First-principles data

| formula | space group | method | mean atomic volume [Å3/atom] |
|---|---|---|---|
| Al1 Ga3 Ir2 Zr2 | Cm | r2SCAN meta-GGA | 16.7 |
| Co1 Fe2 Ni2 Pt1 | P4mm | MACE-MPA-0 (machine-learned potential) | 12.2 |
| In1 La6 Sn2 | P-62m | r2SCAN meta-GGA | 34.0 |
| Zr2Pd3NiAl2 | P3m1 | r2SCAN+rVV10 | 16.3 |